DFT results

We ran r²SCAN on the (11-20) surface of Zr3O (P6322) (14.0 Å film) and found that its ⟨d_NN⟩ is 2.252 Å, its distance between the top and bottom atomic planes of the slab is 12.76 Å and its closest atom–atom distance is 2.152 Å.

When the Ti3W4(0001) surface (R-3m) (6.3 Å slab) is calculated with r²SCAN, the ⟨d_NN⟩ is 2.592 Å, the distance between the top and bottom atomic planes of the slab is 4.918 Å and the closest atom–atom distance is 2.459 Å.

When the Ag2CrGaF8(010) surface (Cmmm) (7.6 Å slab) is calculated with HSE06, the ⟨d_NN⟩ is 1.979 Å, the distance between the top and bottom atomic planes of the slab is 6.502 Å and the closest atom–atom distance is 1.841 Å.

We ran HSE06 on the full-Heusler Ba2AuSb(110) surface (5.7 Å slab) and found that its ⟨d_NN⟩ is 3.360 Å, its distance between the top and bottom atomic planes of the slab is 2.832 Å and its closest atom–atom distance is 3.310 Å.

When the Ni2CuAl(100) surface (I4/mmm) (7.4 Å slab) is calculated with r²SCAN, the ⟨d_NN⟩ is 2.433 Å, the distance between the top and bottom atomic planes of the slab is 5.645 Å and the closest atom–atom distance is 2.402 Å.

When the Ti4WGe3(101) surface (I4/mcm) (11.3 Å slab) is calculated with r²SCAN, the ⟨d_NN⟩ is 2.594 Å, the distance between the top and bottom atomic planes of the slab is 10.07 Å and the closest atom–atom distance is 2.512 Å.

We ran HSE06 on the LaGaSe2(010) surface (Pmc2_1) (11.6 Å slab) and found that its ⟨d_NN⟩ is 2.646 Å, its distance between the top and bottom atomic planes of the slab is 10.73 Å and its closest atom–atom distance is 2.462 Å.

When the Sr2PtIn6(10-10) surface (P-3m1) (17.1 Å slab) is calculated with r²SCAN, the ⟨d_NN⟩ is 2.929 Å, the distance between the top and bottom atomic planes of the slab is 15.12 Å and the closest atom–atom distance is 2.747 Å.

We ran r²SCAN on the Zr3NbGa2C2(11-20) surface (P3m1) (6.5 Å slab) and found that its ⟨d_NN⟩ is 2.250 Å, its distance between the top and bottom atomic planes of the slab is 4.974 Å and its closest atom–atom distance is 2.039 Å.

When a (100) film of BaPdGe3 (about 9 Å thick, with Rh for the outermost Pd) is calculated with PBEsol, the ⟨d_NN⟩ is 2.654 Å, the thickness d from the bottommost to the topmost atom is 6.906 Å and the substituent–host nearest-neighbor distance in the film is 2.399 Å.

We ran r²SCAN on the Co3PtPd2(100) surface (C2/m) (21.9 Å slab) and found that its ⟨d_NN⟩ is 2.532 Å, its distance between the top and bottom atomic planes of the slab is 20.07 Å and its closest atom–atom distance is 2.443 Å.

We ran r²SCAN on the TaCoCuAl(110) surface (P4mm) (4.0 Å slab) and found that its ⟨d_NN⟩ is 2.416 Å, its distance between the top and bottom atomic planes of the slab is 2.477 Å and its closest atom–atom distance is 2.349 Å.

We ran r²SCAN on the Cd3SSeTe(100) surface (Imm2) (4.4 Å slab) and found that its ⟨d_NN⟩ is 2.559 Å, its distance between the top and bottom atomic planes of the slab is 4.100 Å and its closest atom–atom distance is 2.462 Å.

We ran HSE06 on the CsRbY2Se4(11-20) surface (P-6m2) (4.2 Å slab) and found that its ⟨d_NN⟩ is 2.930 Å, its distance between the top and bottom atomic planes of the slab is 3.013 Å and its closest atom–atom distance is 2.725 Å.

When the (11-20) surface of WRuB4 (P-6m2) (5.8 Å film) is calculated with r²SCAN, the ⟨d_NN⟩ is 1.871 Å, the distance between the top and bottom atomic planes of the slab is 4.211 Å and the closest atom–atom distance is 1.673 Å.

When the KFeAgF6(100) surface (C2) (5.9 Å slab) is calculated with HSE06, the ⟨d_NN⟩ is 1.974 Å, the distance between the top and bottom atomic planes of the slab is 4.914 Å and the closest atom–atom distance is 1.810 Å.

When the La2RhPdGe4(110) surface (Amm2) (7.7 Å slab) is calculated with r²SCAN, the ⟨d_NN⟩ is 2.613 Å, the distance between the top and bottom atomic planes of the slab is 6.183 Å and the closest atom–atom distance is 2.363 Å.

We ran r2SCAN+D3(BJ) on a two-dimensional (2D) nanosheet of Zr3TaSe7Te (Cm) (2-layer) and found that its ⟨d_NN⟩ is 2.657 Å, its thickness d from the bottommost to the topmost atom is 9.861 Å and its average layer spacing d_avg is 6.322 Å.

When the Sc5Ir4Pd(110) surface (P4/mmm) (6.7 Å slab) is calculated with r²SCAN, the ⟨d_NN⟩ is 2.729 Å, the distance between the top and bottom atomic planes of the slab is 4.688 Å and the closest atom–atom distance is 2.655 Å.

When the (101) surface of Zr5AlPb2 (I4/mcm) (9.9 Å film) is calculated with r²SCAN, the ⟨d_NN⟩ is 2.883 Å, the distance between the top and bottom atomic planes of the slab is 8.648 Å and the closest atom–atom distance is 2.747 Å.

When a (010) thin film of AcLaS4 (~8 Å thick, indexed on the ordered crystal's axes, outermost Ac replaced by Y) is calculated with PBEsol, the ⟨d_NN⟩ is 2.517 Å, the thickness d from the bottommost to the topmost atom is 5.155 Å and the substituent–host nearest-neighbor distance in the film is 2.605 Å.

We ran r²SCAN on the V2AlN(11-20) surface (P6_3/mmc) (5.7 Å slab) and found that its ⟨d_NN⟩ is 2.101 Å, its distance between the top and bottom atomic planes of the slab is 4.509 Å and its closest atom–atom distance is 1.854 Å.

We ran r²SCAN on the Cu2SiSeTe2(010) surface (Cmc2_1) (3.5 Å slab) and found that its ⟨d_NN⟩ is 2.340 Å, its distance between the top and bottom atomic planes of the slab is 1.994 Å and its closest atom–atom distance is 2.210 Å.

We ran PBEsol on a (10-10) thin film of CoSn (thickness ≈ 10 Å, Si substituted for the outermost Sn) and found that its ⟨d_NN⟩ is 2.431 Å, its thickness d from the bottommost to the topmost atom is 7.342 Å and its substituent–host nearest-neighbor distance in the film is 2.303 Å.